Computed values

Q: What does RPBE energies in a Boltzmann average over cells with 0 to 3 CO give for Pd(111) with a surface layer of Pd3Au (T = 20 °C, strain = −2%)?
A: The coverage of CO is 0.50 ML.

Task: estimate the RPBE energies in a Boltzmann average over cells with 0 to 3 CO result for Pt(111) with a surface layer of Pt3Sn (T = 150 °C, strain = −1%).
Answer: coverage of CO 0.14 ML

Task: estimate the RPBE energies in a Boltzmann average over cells with 0 to 3 CO result for Ru(0001) with a surface layer of Pt3Ge (T = 150 °C, strain = −2%).
Answer: coverage of CO 0.00 ML